Calculated properties

KLiSiAs2 (C2/m) / r²SCAN / electron effective mass m*: 0.20 m₀